[r2SCAN] Pd12Mn3Ge (P4/mmm, no. 123): Mn-3d N(E_F) per eV per Mn atom = 0.21, Pd-4d N(E_F) per eV per Pd atom = 0.79, Ge-4s N(E_F) per eV per Ge atom = 0.12, Ge-4p N(E_F) per eV per Ge atom = 0.24
[r2SCAN] Zn2AuPd6 (P4_2/mnm, no. 136): Pd-4d N(E_F) per eV per Pd atom = 0.59, Au-5d N(E_F) per eV per Au atom = 0.10, Zn-3d N(E_F) per eV per Zn atom = 0.004
[r2SCAN] ordered Pt3Sn0.5Ge0.5 (P4/mmm, no. 123): Pt-5d N(E_F) per eV per Pt atom = 0.39, Sn-5s N(E_F) per eV per Sn atom = 0.001, Sn-5p N(E_F) per eV per Sn atom = 0.072, Ge-4s N(E_F) per eV per Ge atom = 0.001, Ge-4p N(E_F) per eV per Ge atom = 0.089
[r2SCAN] Al5Pd2Y (Immm, no. 71): Y-4d N(E_F) per eV per Y atom = 0.44, Pd-4d N(E_F) per eV per Pd atom = 0.12, Al-3p N(E_F) per eV per Al atom = 0.21
[r2SCAN] Heusler CuNi2Sb: Ni-3d N(E_F) per eV per Ni atom = 0.54, Cu-3d N(E_F) per eV per Cu atom = 0.12, Sb-5s N(E_F) per eV per Sb atom = 0.058, Sb-5p N(E_F) per eV per Sb atom = 0.37
[r2SCAN] ordered V2In0.5Ga0.5N (P-6m2, no. 187): V-3d N(E_F) per eV per V atom = 0.95, In-5s N(E_F) per eV per In atom = 0.060, In-5p N(E_F) per eV per In atom = 0.18, Ga-4s N(E_F) per eV per Ga atom = 0.026, Ga-4p N(E_F) per eV per Ga atom = 0.18, N-2p N(E_F) per eV per N atom = 0.10
[r2SCAN] Sn5In (P-1, no. 2): In-5s N(E_F) per eV per In atom = 0.084, In-5p N(E_F) per eV per In atom = 0.29, Sn-5s N(E_F) per eV per Sn atom = 0.072, Sn-5p N(E_F) per eV per Sn atom = 0.37
[r2SCAN] Nb3As2 (P4/m, no. 83): Nb-4d N(E_F) per eV per Nb atom = 0.81, As-4s N(E_F) per eV per As atom = 0.011, As-4p N(E_F) per eV per As atom = 0.081
[r2SCAN] Au3Pt (R-3m, no. 166): Pt-5d N(E_F) per eV per Pt atom = 0.72, Au-5d N(E_F) per eV per Au atom = 0.085
[r2SCAN] Rh2NiCaC (P4/mmm, no. 123): Ca-3d N(E_F) per eV per Ca atom = 0.035, Ni-3d N(E_F) per eV per Ni atom = 0.19, Rh-4d N(E_F) per eV per Rh atom = 0.11, C-2p N(E_F) per eV per C atom = 0.093
[r2SCAN+rVV10] SnSr2GeN (P2_1/m, no. 11): Sr-4d N(E_F) per eV per Sr atom = 0.22, Sn-5s N(E_F) per eV per Sn atom = 0.011, Sn-5p N(E_F) per eV per Sn atom = 0.27, Ge-4s N(E_F) per eV per Ge atom = 0.029, Ge-4p N(E_F) per eV per Ge atom = 0.25, N-2p N(E_F) per eV per N atom = 0.12
[r2SCAN] Ni4Co3Fe2 (C2/m, no. 12): Fe-3d N(E_F) per eV per Fe atom = 0.30, Co-3d N(E_F) per eV per Co atom = 0.64, Ni-3d N(E_F) per eV per Ni atom = 0.53
[r2SCAN+rVV10] ScYSbTe (R3m, no. 160): Y-4d N(E_F) per eV per Y atom = 1.02, Sc-3d N(E_F) per eV per Sc atom = 0.67, Sb-5s N(E_F) per eV per Sb atom = 0.004, Sb-5p N(E_F) per eV per Sb atom = 0.055, Te-5s N(E_F) per eV per Te atom = 0.004, Te-5p N(E_F) per eV per Te atom = 0.052
[r2SCAN] WTaTi2 (Imma, no. 74): Ti-3d N(E_F) per eV per Ti atom = 1.30, Ta-5d N(E_F) per eV per Ta atom = 1.02, W-5d N(E_F) per eV per W atom = 0.72
[r2SCAN] Sr3MgPd8 (R3m): Sr-4d N(E_F) per eV per Sr atom = 0.30, Pd-4d N(E_F) per eV per Pd atom = 0.58
[r2SCAN] Zr2Hf (Cmcm, no. 63): Hf-5d N(E_F) per eV per Hf atom = 0.52, Zr-4d N(E_F) per eV per Zr atom = 0.65
[r2SCAN] Co5Fe (P-62m, no. 189): Fe-3d N(E_F) per eV per Fe atom = 1.12, Co-3d N(E_F) per eV per Co atom = 0.99
[r2SCAN] RuCoYSi2 (I-4m2, no. 119): Y-4d N(E_F) per eV per Y atom = 0.49, Co-3d N(E_F) per eV per Co atom = 0.46, Ru-4d N(E_F) per eV per Ru atom = 0.37, Si-3p N(E_F) per eV per Si atom = 0.14
[r2SCAN] La3Rh2 (R-3c): La-5d N(E_F) per eV per La atom = 0.53, La-4f N(E_F) per eV per La atom = 0.056, Rh-4d N(E_F) per eV per Rh atom = 0.13
[r2SCAN] Zn5Cu6Ti (Cmmm, no. 65): Ti-3d N(E_F) per eV per Ti atom = 1.43, Cu-3d N(E_F) per eV per Cu atom = 0.071, Zn-3d N(E_F) per eV per Zn atom = 0.007
[r2SCAN] Al3Ag6La2 (P-62m, no. 189): La-5d N(E_F) per eV per La atom = 0.79, La-4f N(E_F) per eV per La atom = 0.074, Ag-4d N(E_F) per eV per Ag atom = 0.050, Al-3p N(E_F) per eV per Al atom = 0.53
[r2SCAN] In4Mg3Ba2 (Cmce, no. 64): Ba-5d N(E_F) per eV per Ba atom = 0.75, In-5s N(E_F) per eV per In atom = 0.072, In-5p N(E_F) per eV per In atom = 0.57
[r2SCAN] RuErGe (Pnma, no. 62): Er-5d N(E_F) per eV per Er atom = 0.69, Ru-4d N(E_F) per eV per Ru atom = 0.90, Ge-4s N(E_F) per eV per Ge atom = 0.024, Ge-4p N(E_F) per eV per Ge atom = 0.49
[r2SCAN] FeZr2Ge (P2_1/m, no. 11): Zr-4d N(E_F) per eV per Zr atom = 0.68, Fe-3d N(E_F) per eV per Fe atom = 0.35, Ge-4s N(E_F) per eV per Ge atom = 0.014, Ge-4p N(E_F) per eV per Ge atom = 0.13
[r2SCAN] Au2Y3 (P4/mbm, no. 127): Y-4d N(E_F) per eV per Y atom = 1.61, Au-5d N(E_F) per eV per Au atom = 0.077
[r2SCAN+rVV10] ZrPdSrTe3 (P2_1/m, no. 11): Sr-4d N(E_F) per eV per Sr atom = 0.045, Pd-4d N(E_F) per eV per Pd atom = 0.14, Zr-4d N(E_F) per eV per Zr atom = 0.19, Te-5s N(E_F) per eV per Te atom = 0.001, Te-5p N(E_F) per eV per Te atom = 0.071
[r2SCAN] YScMgAl (F-43m): Y-4d N(E_F) per eV per Y atom = 0.87, Sc-3d N(E_F) per eV per Sc atom = 1.08, Al-3p N(E_F) per eV per Al atom = 0.072
[r2SCAN+rVV10] MnCr2Te6 (C2/m): Mn-3d N(E_F) per eV per Mn atom = 0.14, Cr-3d N(E_F) per eV per Cr atom = 0.23, Te-5s N(E_F) per eV per Te atom = 0.009, Te-5p N(E_F) per eV per Te atom = 0.38
[r2SCAN] Zn7CuY2 (P-4m2, no. 115): Y-4d N(E_F) per eV per Y atom = 1.25, Cu-3d N(E_F) per eV per Cu atom = 0.11, Zn-3d N(E_F) per eV per Zn atom = 0.011
[r2SCAN] Al4Zn3Ba2Ge (P-4m2, no. 115): Ba-5d N(E_F) per eV per Ba atom = 0.42, Zn-3d N(E_F) per eV per Zn atom = 0.010, Al-3p N(E_F) per eV per Al atom = 0.37, Ge-4s N(E_F) per eV per Ge atom = 0.037, Ge-4p N(E_F) per eV per Ge atom = 0.16
[r2SCAN] Ba3CaAg2 (C2/m): Ba-5d N(E_F) per eV per Ba atom = 0.99, Ca-3d N(E_F) per eV per Ca atom = 0.52, Ag-4d N(E_F) per eV per Ag atom = 0.024
[r2SCAN] WSc6Te2 (P-62m, no. 189): Sc-3d N(E_F) per eV per Sc atom = 1.02, W-5d N(E_F) per eV per W atom = 0.52, Te-5s N(E_F) per eV per Te atom = 0.008, Te-5p N(E_F) per eV per Te atom = 0.066